(110)-oriented monoclinic Al3Cu7 surface (C2/m, No. 12), 7.1 Å thin film | DFT-LDA (remark: doubtful: the cells may differ in a second way, such as a distortion that only some of them made, so their differences needn't come from the stated change) | WF: 4.8 eV
(11-20)-oriented hexagonal CuAuZr surface (P-6m2, No. 187), 8.9 Å thin film | HSE06 hybrid DFT | WF: 4.2 eV